reactant complex of the gas-phase abstraction Cu(P(CH3)3)(acac) + CH3 → Cu(P(CH2)(CH3)2)(acac) + CH4, doublet; acac: acetylacetonate by ωB97M-V//ωB97X-D3(BJ) (remark: not checked against measurements) -> H_rel (298 K, separated reactants as zero) -61.4 kJ mol⁻¹
the reactant complex of the gas-phase protolysis Al(CH3)2(NH2) + NH3 → Al(CH3)(NH2)2 + CH4, singlet by PBE0-D3(BJ)//ωB97X-D3(BJ) (remark: not checked against measurements) -> H_rel (298 K, separated reactants as zero) -84.6 kJ mol⁻¹
the product complex of the gas-phase protolysis InFI2 + HI → InI3 + HF, singlet by ωB97M-V//ωB97X-D3(BJ) (remark: not checked against measurements) -> H_rel (298 K, separated reactants as zero) -109.1 kJ mol⁻¹
reactant complex of the gas-phase insertion NbH3Cp2 + SiCl2 → NbH2(SiHCl2)Cp2, S = 0 by ωB97M-V//ωB97X-D3(BJ) (remark: not checked against measurements) -> H_rel (298 K, separated reactants as zero) -74.8 kJ mol⁻¹